Calculated properties

DFT-r2SCAN run on TaNiAu (Imm2) finished: mean atoms-in-molecules (AIM) basin volume for Ta = 13.5 Å³, mean atoms-in-molecules (AIM) basin volume for Ni = 12.6 Å³, mean atoms-in-molecules (AIM) basin volume for Au = 18.9 Å³
DFT-r2SCAN run on orthorhombic MgIr₃B₄ (#63) finished: mean atoms-in-molecules (AIM) basin volume for Mg = 5.2 Å³, mean atoms-in-molecules (AIM) basin volume for Ir = 17.1 Å³, mean atoms-in-molecules (AIM) basin volume for B = 7.3 Å³